formula & space group & case & theory & remark & result \\
\hline
Bi_Ta substitutional defect in amorphous TaN & - & averaged over sites & PBEsol on r2SCAN geometries & not checked against measurements; a learned potential made the glass; some hops differ from the host atom's; only 1 site gave a value; sites were chosen for an easy hop of the host's atom & vacancy binding energy, E$_b$, with a neighbouring Ta vacancy (positive if attractive) 0.80 eV \\
dimerized Si$_{0.5}$Ge$_{0.5}$(100) (2×1) with one Cl adsorbed on every dimer atom & - & recoil ejection of GeCl from the surface, kick 50° from the outward normal at a random open azimuth to the group GeCl as a whole, which has 2 Ge-Ge and 1 Ge-Si bonds to the surface and whose Ge lies 2.05 Å below the highest atom, 1.22 nm² cell at 0 K, one trajectory after a recoil of 8.153 eV & r2SCAN molecular dynamics & - & increase in potential energy at t = 22.01 fs 1.59 eV; increase in potential energy at t = 48.74 fs 3.81 eV; increase in potential energy at t = 77.84 fs 4.61 eV; increase in potential energy at t = 111.41 fs 4.76 eV; increase in potential energy at t = 149.15 fs 4.80 eV; increase in potential energy at t = 180.83 fs 5.07 eV \\
diamond cubic Si & Fd-3m & Zn on Si's site next to interstitial Ni, charge 0, spin 1, about C3v symmetry, nucleus: Ni with 1 Zn at 2.30 Å and 6 Si at 2.48 to 2.59 Å, part of the defect and with the most spin & r2SCAN on HSE06 geometries & transition-metal guests' couplings missed their lab check; the ground state is unsure; much of the isotropic part may be the PAW potential's error; the orbital term is left out, and may be large & ⁶¹Ni isotropic hyperfine coupling constant a$_{iso}$ 31.3 MHz \\
trigonal Ni$_2$Al$_3$ & P$\bar{3}$m1 & vacancy-mediated migration of platinum, Ni-site substitutional–vacancy pair, vacancy also on the Ni site & r2SCAN meta-GGA & not checked against measurements; activation energies built on it missed their lab check & E$_m$ in the (001) plane 2.86 eV; E$_m$ (3D), upper bound 3.03 eV; energy of the highest solute–vacancy exchange transition state above the lowest-energy solute–vacancy pair 2.86 eV \\
amorphous Ga-Zn oxide (Ga:Zn = 5:1) & - & Ga atom (bonded to 5 O; 3.94 Å from the defect) at an O vacancy with one H 3.9 Å away (charge -1; as H on metal; the missing O was bonded to 2 Ga and 2 Zn; the metals nearest to the vacant site are Ga at 1.4 Å, Ga at 1.7 Å, Ga at 2.1 Å, Ga at 3.0 Å and Ga at 3.6 Å) & r2SCAN meta-GGA & not checked against measurements; a learned potential made the glass; metals trap two of the electrons; without the cell's charged background, about 0.2 eV higher per unit of positive charge; with the core hole its sign may differ & initial-state Ga 1s core-level binding energy shift relative to the Ga average in the defect-free film -0.15 eV; Ga 1s binding energy shift without final-state effects, relative to the same atom in the absence of the defect -0.01 eV \\
clean (100) surface of ZrN & - & etch step *NH2 + *NH → *N + NH3(g) (NH3 forming from NH2 and a neighbouring NH; once the site has reacted with 3 HF), lateral cell area of 1.36 nm² & rev-vdW-DF2//r2SCAN+rVV10 & not checked against measurements; a better way to the gas may need less; a higher saddle may lie on the way; its electronic state is in doubt; the initial surface may have a lower form; the saddle covers only a later part of the step & overall barrier including desorption (largest rise from any state to a later one) 1.49 eV \\
bare (1$\bar{1}$02)-oriented α-Al$_2$O$_3$ substrate & - & ordered monolayer of the thiol C12H26S (R-SH → RS* + H*, R = dodecyl, H* on a surface anion), 2.74 molecules/nm², 2 per cell & rev-vdW-DF2 & this kind of calculation missed its lab check; such changes were mostly too negative & Φ$_{coated}$ − Φ$_{uncoated}$ (step in E$_{vac}$ at zero band bending) 0.16 eV \\
orthorhombic RhSi & Pnma & germanium-on-silicon substitution & RPBE on r2SCAN geometries & not checked against measurements & heat of solution of germanium (references: bulk Ge and bulk Si) 0.63 eV \\
Q³ α-cristobalite SiO$_2$(101) surface (4.9 SiOH nm⁻²) & - & band of the torsion of OH bonded to Hf (one mode per cell) at the reacting site after the step Hf-O-H* + SiMe3(NMe2) → Hf-O-SiMe3* + HNMe2 (earlier: HfCl4 binds at O-H and loses Cl as HCl, then H2O replaces the grafted group's Cl with OH, releasing HCl (three times)), lateral cell size 1.6 nm² & rev-vdW-DF2 & such values missed their lab check in r2SCAN+rVV10; another conformer than in r2SCAN+rVV10; the product may have lower forms; less sure, as it couples to atoms that were held & wave number (harmonic) 445 1/cm \\
beta-SiC & - & iron-on-silicon substitution, 3C polytype, charge +1, spin 1/2, about D2d symmetry, nucleus: Si with 4 C at 1.88 to 1.92 Å, 3.09 Å from the atom with the most spin, mean of 4 alike & HSE06 hybrid DFT & the ground state is unsure; may be spin-contaminated & site spin magnetisation (Voronoi-cell integration) 0.010 electrons; l = 0 projected spin population in the atom's PAW sphere 0.003 electrons; p-projected spin magnetization within the atom's PAW sphere 0.007 electrons; integrated d spin density inside the atomic PAW sphere -0.001 electrons \\
a-InGaZnO$_4$ model prepared by cooling at 3 K/ps & - & In atom (with a share of the trapped electrons; neighbours O at 2.18, 2.29, 2.35 and 2.51 Å; nearest metal Zn at 2.63 Å; 2.6 Å from the defect) at interstitial H (charge -1; as a hydroxyl; nearest metals Zn at 2.5 Å, In at 2.5 Å, Zn at 2.5 Å, In at 2.6 Å and Zn at 2.6 Å) & r2SCAN ΔSCF & not checked against measurements; a learned potential made the glass; it may ionize in a larger cell; metals trap two of the electrons, and in HSE06 such forms are almost never as stable as charge +1; includes a lasting rearrangement of the glass; without the cell's charged background, about 0.2 eV higher per unit of positive charge & ΔBE(In 3d) relative to the In mean in the defect-free film -0.37 eV \\
amorphous phase of In-Ga-Zn-O with 2:3:1 cation stoichiometry & - & In atom (neighbours O at 2.04, 2.07, 2.10 and 2.41 Å; nearest metal Zn at 2.93 Å; 1.41 Å from the defect) at an O vacancy (charge +1; the missing O was bonded to 1 In and 2 Ga; nearest metals In at 1.4 Å, Ga at 2.0 Å, Ga at 2.4 Å, In at 3.3 Å and Zn at 3.5 Å) & HSE06 on r2SCAN geometries & not checked against measurements; a learned potential made the glass; this method's Ga and In couplings were 30 to 70% too small in two measured radicals; the isotropic part lacks core polarization; this form is never the stable one in HSE06 & ¹¹⁵In isotropic hyperfine coupling constant 1332 MHz; weakest principal hyperfine coupling to the indium-115 nucleus 1267 MHz; ¹¹⁵In hyperfine interaction along the principal axis of second-strongest coupling 1269 MHz; largest-magnitude principal value of the ¹¹⁵In hyperfine tensor 1460 MHz \\
hydroxylated monoclinic HfO2(-111), with 2.3 terminal OH and 2.3 bridging OH per nm² & - & ordered monolayer of the aminosilane C16H37NSi (O-H* + R-SiMe2(NMe2) → O-SiMe2R* + HNMe2, R = dodecyl), 2.29 molecules per nm², 1 per cell & BEEF-vdW on rev-vdW-DF2 geometries & this kind of calculation missed its lab check; such changes were mostly too negative & Φ$_{coated}$ − Φ$_{uncoated}$ (step in E$_{vac}$ at zero band bending) -0.36 eV \\
monoclinic ZrO$_2$ & P2$_1$/c & nickel-on-zirconium substitution, μ$_{tot}$(q = -1) = 1 μB, μ$_{tot}$(q = -2) = 2 μB & r2SCAN meta-GGA & such values missed their lab check & relaxation energy in charge state -1, from the equilibrium geometry of charge state -2 0.92 eV; Huang-Rhys parameter for charge state -1, from the relaxed geometry of charge state -2 18; ħΩ (charge -1, -1/-2 configuration coordinate) 42 meV; relaxation energy in charge state -2, from the equilibrium geometry of charge state -1 1.07 eV; Huang-Rhys parameter for charge state -2, from the relaxed geometry of charge state -1 23; ħΩ (charge -2, -1/-2 configuration coordinate) 40 meV \\
rhombohedral LaAlO$_3$ & - & nickel-on-aluminum substitution, energetically preferred configuration in each charge state & HSE06 hybrid DFT & rough, as the host's stress is far from linear; the supercell may bias an open shell's anisotropy; not checked against measurements & ΔE$_f$ (q = 0) at a hydrostatic volume change ΔV/V$_0$ = -1.5% 41 meV; ΔE$_f$ (q = 0) at a hydrostatic volume change ΔV/V$_0$ = +1.5% -41 meV; ΔE$_{form}$ (+2% biaxial strain, (001) plane, q = 0) -122 meV; ΔE$_{form}$ (-1% strain, uniaxial stress ∥ [100], q = 0, most stable orientation) -26 meV; ΔE$_{form}$ (+1% strain, uniaxial stress ∥ [100], q = 0, most stable orientation) -34 meV \\
gaseous MgH(NiPr2) & - & name: (diisopropylamido)hydridomagnesium & binary-encounter-Bethe (BEB) theory on Hartree-Fock orbitals with an ωB97M-V threshold & this method missed its lab check & maximum total electron-impact ionization cross section 21.4 Å² \\